Simulation summary

| Formula | Symmetry | Case | Method | Remark | Result |
|---|---|---|---|---|---|
| Nb2SeS3 | P-3m1 | - | r²SCAN, for the best-conducting or the mean polarisation | above a zero of ε1 at 2.38 eV that is too damped to count | energy of the lowest plasmon for the best-conducting or the mean polarisation 21.16 eV |
| PtAlGe | F-43m | - | r²SCAN, Reuss's bound at 300 K | - | Reuss bulk modulus at 300 K by r2SCAN 131.6 GPa |
| KBaScF<sub>6</sub> | P3 | - | r²SCAN | without LO-TO splitting | top optical phonon 506 cm-1 |
| GaSbSe | P3m1 | - | r²SCAN+rVV10 | - | density-of-states mass of the electrons 0.10 mₑ; electron mass in the lightest direction 0.12 mₑ; electron mass in the heaviest direction 0.12 mₑ; electrons' distance to the next band at their edge 1.06 eV; density-of-states mass of the holes 1.28 mₑ; hole mass in the lightest direction 0.23 mₑ |
| LaMgCu<sub>2</sub> | P6<sub>3</sub>/mmc | - | r²SCAN | - | energy of formation -0.15 eV/atom |
| cadmium orthogermanate | I4/mmm | - | a calculation of effective masses (r²SCAN on HSE06's structure, without spin-orbit coupling) | - | hole mass in the lightest direction 2.54 mₑ; hole mass in the heaviest direction 3.38 mₑ; holes' distance to the next band at their edge 0.24 eV; electrons' least distance to the next band, among the states near their edge 2.97 eV; holes' least distance to the next band, among the states near their edge 0.00 eV |
| Li<sub>2</sub>Mg<sub>2</sub>In | R-3m | - | r²SCAN | - | energy of formation -0.19 eV/atom |
| Mg4AlPS4 | I-4 | - | r²SCAN | - | energy of formation -1.33 eV/atom |
| WI2F6 | Fmm2 | - | optB86b-vdW | - | calculated band gap 0.00 eV |
| Ca<sub>3</sub>La<sub>2</sub>Zn<sub>5</sub>Se<sub>4</sub> | R-3m | wavelength: 633, thickness: 10 | r²SCAN, for the best-conducting or the mean polarisation | - | energy of the lowest plasmon for the best-conducting or the mean polarisation 11.16 eV |
| ordered AgTe<sub>0.25</sub>Se<sub>0.75</sub>S | P1 | element: S | r²SCAN | - | mean screening shift of S 2p3/2 0.25 eV |
| MgZn<sub>2</sub>P<sub>2</sub> | Pmn2<sub>1</sub> | - | r²SCAN | - | calculated band gap 1.37 eV |
| TlInO2 | R-3m | - | r²SCAN | - | density 9.43 g/cm³; energy above competing phases 70 meV/atom; cohesive energy 3.88 eV/atom |
| HI | Cmc21 | - | the Bethe-Salpeter equation (on r²SCAN's bands) | - | binding energy of the lowest singlet exciton by the Bethe-Salpeter equation 1.433 eV; height of the first bright exciton above the lowest singlet 262 meV; total oscillator strength of the first bright exciton 0.92 per nm³; best-polarised oscillator strength of the first bright exciton 2.8 per nm³; height of the lowest singlet exciton above the lowest triplet 638.3 meV |
| CsPd<sub>4</sub>CdP<sub>2</sub> | P4/mmm | - | r²SCAN | - | density 6.81 g/cm³; cohesive energy 3.56 eV/atom; states at Fermi level 0.53 per eV per atom |
| SiAsH | Cmc2<sub>1</sub> | - | HSE06+D3 | - | calculated band gap 2.72 eV |